Task: estimate the LDA result for ordered LiTa$_{0.5}$Nb$_{0.5}$O$_{3}$ (R-3, no. 148).
Answer: conduction-band effective mass 0.61 m₀

Q: What does PBE+SOC give for HgSO$_{4}$ (F-43m, no. 216) (P = 2 GPa)?
A: The conduction-band effective mass is 0.49 m₀.